Simulation summary

1. (2×1)-reconstructed Si(100) with each dimer atom capped by a single H compared with amorphous SiO₂ bearing 4.1 OH/nm², initial uptake of methoxo(methyl)bis(methylcyclopentadienyl)hafnium with no inhibitor, at 10 Pa precursor: transition-state theory on ωB97M-V//r2SCAN+rVV10 (no better than guessing on published processes) (remark: r2SCAN+rVV10 missed its lab check on sticking probabilities; first steps on ideal surfaces, not a film's selectivity; one patch of a glass that a learned potential made; the reference surface relaxed to a lower form; the slab has a lower form; this approach missed its lab check on selectivity) log10(uptake rate on H-terminated Si / uptake rate on SiO₂) at 150 °C -16.2, log10(uptake rate on H-terminated Si / uptake rate on SiO₂) at 250 °C -13.0, log10(uptake rate on H-terminated Si / uptake rate on SiO₂) at 350 °C -10.4